PBEsol gives cubic CoFe intermetallic [Pm3̄m, no. 221] (in shear on (112) along [-1-11], other stresses relaxed) a cell magnetic moment M_tot (2 atoms, 17.5% shear strain) of 4.31 μ_B, a cell magnetic moment M_tot (2 atoms, 19.2% shear strain) of 4.28 μ_B and a cell magnetic moment M_tot (2 atoms, 21% shear strain) of 4.24 μ_B.